Computed values

DFT-PBEsol predicts that the (11-20) surface of LiYPo2 (space group R-3m) (13.1 Å film) has a specific surface energy of 0.6 J m⁻². DFT-r2SCAN gives a (001)-oriented surface of VOF (vanadium(III) oxyfluoride) (space group #92) (6.1 Å film) a specific surface energy of 1.4 J m⁻². DFT-r2SCAN gives the (110) surface of W2Mo (space group I4/mmm) (11.1 Å film) a specific surface energy of 3.4 J m⁻². DFT-r2SCAN gives a (10-11)-oriented surface of YCr6Ge6 (space group #191) (3.9 Å film) a specific surface energy of 1.5 J m⁻².